1. the gas-phase reaction AlI3 + H2O → AlI2(OH) + HI: CCSD(T)//PBE0-D3(BJ) (remark: not checked against measurements; the saddle lies below the separated products; the reactants first form a complex; the barrier from the reactants' complex may be much higher) enthalpy of activation at 298 K (one step, relative to separated reactants) -4.3 kJ mol⁻¹